Q: What does r2SCAN+rVV10 give for a-Si₀.₇₁La₀.₁₉Sr₀.₁O₁.₈₀₅ (remark: a learned potential made the glass)?
A: The electronic contribution to the dielectric constant is 2.66 and the relative permittivity εr (static) is 7.97.

Task: estimate the r2SCAN+rVV10 result for a-HfBaOxNy (Hf:Ba = 88:12, O:N = 59:41) (remark: a learned potential made the glass).
Answer: electronic contribution to the dielectric constant 5.41 and relative permittivity εr (static) 24.0

Q: What does r2SCAN+rVV10 give for amorphous Si71P18Ge11 oxide (remark: a learned potential made the glass)?
A: The electronic contribution to the dielectric constant is 2.21 and the relative permittivity εr (static) is 4.20.

Q: What does r2SCAN+rVV10 give for a-Ta₀.₆₇Bi₀.₂₁Al₀.₀₆W₀.₀₆O₂.₂₆ (remark: a learned potential made the glass)?
A: The electronic contribution to the dielectric constant is 4.38 and the relative permittivity εr (static) is 22.0.

Task: estimate the r2SCAN+rVV10 result for a-Ge₀.₃₇Sb₀.₀₅Se₀.₅₈ (remark: a learned potential made the glass).
Answer: electronic contribution to the dielectric constant 8.81 and relative permittivity εr (static) 15.3

Task: estimate the r2SCAN+rVV10 result for a-Si₀.₇₁Li₀.₂₉O₁.₅₆₅ (remark: a learned potential made the glass).
Answer: electronic contribution to the dielectric constant 2.32 and relative permittivity εr (static) 5.46

Q: What does r2SCAN+rVV10 give for a-AlHfOxNy (Al:Hf = 50:50, O:N = 50:50) (remark: a learned potential made the glass)?
A: The electronic contribution to the dielectric constant is 4.78 and the relative permittivity εr (static) is 16.0.

Q: What does r2SCAN+rVV10 give for a-Al₀.₅₄Y₀.₃₁Si₀.₁₅O₁.₅₇₅ (remark: a learned potential made the glass)?
A: The electronic contribution to the dielectric constant is 3.06 and the relative permittivity εr (static) is 10.4.

Task: estimate the r2SCAN+rVV10 result for a-AlSiOxNy (Al:Si = 51:49, O:N = 78:22) (remark: a learned potential made the glass).
Answer: electronic contribution to the dielectric constant 2.89 and relative permittivity εr (static) 7.32

Q: What does r2SCAN+rVV10 give for a-Ge₀.₂₅Si₀.₀₆Te₀.₄₁Se₀.₂₈ (remark: a learned potential made the glass)?
A: The electronic contribution to the dielectric constant is 10.6 and the relative permittivity εr (static) is 16.0.

Q: What does r2SCAN+rVV10 give for amorphous Ti56Zr35Al9 oxide (remark: a learned potential made the glass)?
A: The electronic contribution to the dielectric constant is 5.02 and the relative permittivity εr (static) is 23.7.

Task: estimate the r2SCAN+rVV10 result for a-Al₀.₃₈Hf₀.₃₆La₀.₂₆O₁.₆₈ (remark: a learned potential made the glass).
Answer: electronic contribution to the dielectric constant 3.70 and relative permittivity εr (static) 17.2

Q: What does r2SCAN+rVV10 give for a-Zn₀.₇₃Si₀.₂₇O₁.₂₇ (remark: a learned potential made the glass)?
A: The electronic contribution to the dielectric constant is 3.27 and the relative permittivity εr (static) is 9.68.

Task: estimate the r2SCAN+rVV10 result for a-Ge₀.₃₆Te₀.₃₅Se₀.₂₉ (remark: a learned potential made the glass).
Answer: electronic contribution to the dielectric constant 11.2 and relative permittivity εr (static) 18.7

Q: What does r2SCAN+rVV10 give for amorphous B58Si24Y18 oxide (remark: a learned potential made the glass)?
A: The electronic contribution to the dielectric constant is 2.57 and the relative permittivity εr (static) is 6.28.

Q: What does r2SCAN+rVV10 give for a-Ta₀.₈₉Y₀.₁₁O₂.₃₉ (remark: a learned potential made the glass)?
A: The electronic contribution to the dielectric constant is 4.27 and the relative permittivity εr (static) is 19.2.

Q: What does r2SCAN+rVV10 give for a-Sn₀.₄₉Zn₀.₂₆Al₀.₁₈In₀.₀₇O₁.₆₁₅ (remark: a learned potential made the glass)?
A: The electronic contribution to the dielectric constant is 4.04 and the relative permittivity εr (static) is 14.1.

Q: What does r2SCAN+rVV10 give for a-Si₀.₅₁Ca₀.₃₁P₀.₁₈O₁.₇₈ (remark: a learned potential made the glass)?
A: The electronic contribution to the dielectric constant is 2.44 and the relative permittivity εr (static) is 6.66.

Q: What does r2SCAN+rVV10 give for a-Ge₀.₄₄Si₀.₂₃Te₀.₂Se₀.₁₃ (remark: a learned potential made the glass)?
A: The electronic contribution to the dielectric constant is 15.5 and the relative permittivity εr (static) is 22.9.

Task: estimate the r2SCAN+rVV10 result for a-SiAlZrBOxNy (Si:Al:Zr:B = 42:23:23:12, O:N = 56:44) (remark: a learned potential made the glass).
Answer: electronic contribution to the dielectric constant 3.85 and relative permittivity εr (static) 10.9

Task: estimate the r2SCAN+rVV10 result for a-Zn₀.₅Si₀.₃W₀.₂O₁.₇ (remark: a learned potential made the glass).
Answer: electronic contribution to the dielectric constant 3.11 and relative permittivity εr (static) 9.03

Task: estimate the r2SCAN+rVV10 result for a-Si₀.₆₁Y₀.₃₉O₁.₈₀₅ (remark: a learned potential made the glass).
Answer: electronic contribution to the dielectric constant 2.87 and relative permittivity εr (static) 9.53

Q: What does r2SCAN+rVV10 give for amorphous Si82Zr18 oxynitride with 67% N (remark: a learned potential made the glass)?
A: The electronic contribution to the dielectric constant is 4.14 and the relative permittivity εr (static) is 10.2.

Q: What does r2SCAN+rVV10 give for amorphous Si53Al47 oxynitride with 22% N (remark: a learned potential made the glass)?
A: The electronic contribution to the dielectric constant is 2.86 and the relative permittivity εr (static) is 7.30.

Q: What does r2SCAN+rVV10 give for amorphous Si51Ca49 oxide (remark: a learned potential made the glass)?
A: The electronic contribution to the dielectric constant is 2.69 and the relative permittivity εr (static) is 8.95.

Task: estimate the r2SCAN+rVV10 result for amorphous Ta50Ti30Pb20 oxide (remark: a learned potential made the glass).
Answer: electronic contribution to the dielectric constant 4.78 and relative permittivity εr (static) 28.5

Task: estimate the r2SCAN+rVV10 result for a-SiAlZrOxNy (Si:Al:Zr = 70:16:14, O:N = 62:38) (remark: a learned potential made the glass).
Answer: electronic contribution to the dielectric constant 3.39 and relative permittivity εr (static) 8.34

Task: estimate the r2SCAN+rVV10 result for amorphous Al57Si23Mg20 oxide (remark: a learned potential made the glass).
Answer: electronic contribution to the dielectric constant 2.64 and relative permittivity εr (static) 7.89

Task: estimate the r2SCAN+rVV10 result for a-Al₀.₅₄B₀.₂₆Si₀.₂O₁.₆ (remark: a learned potential made the glass).
Answer: electronic contribution to the dielectric constant 2.47 and relative permittivity εr (static) 6.11

Task: estimate the r2SCAN+rVV10 result for a-Ge₀.₂₈Te₀.₂₃Se₀.₄₉ (remark: a learned potential made the glass).
Answer: electronic contribution to the dielectric constant 8.41 and relative permittivity εr (static) 12.8

Q: What does r2SCAN+rVV10 give for a-Ge₀.₅As₀.₁₇Te₀.₀₉Se₀.₂₄ (remark: a learned potential made the glass)?
A: The electronic contribution to the dielectric constant is 15.8 and the relative permittivity εr (static) is 26.5.

Q: What does r2SCAN+rVV10 give for amorphous Hf54Ti46 oxide (remark: a learned potential made the glass)?
A: The electronic contribution to the dielectric constant is 4.90 and the relative permittivity εr (static) is 24.1.